First-principles data

| formula | symmetry | system | functional | c-axis resistivity–mean free path product [10⁻¹⁶ Ω m²] |
|---|---|---|---|---|
| PdRh | R-3m | 1 + 1 superlattice | PBEsol | 3.743 |
| AgPb | #123 | 3 + 3 superlattice | PBEsol | 15.85 |
| Ru | - | - | PBEsol | 3.781 |
| RhPt | #129 | 2 + 2 superlattice | PBE | 5.768 |
| Os | #194 | - | r²SCAN | 4.344 |
| CdAg | #187 | 3 + 3 superlattice | PBE | 11.66 |
| hcp Co | #194 | - | PBEsol | 4.721 |
| TaMo | #129 | 2 + 2 superlattice | PBEsol | 7.834 |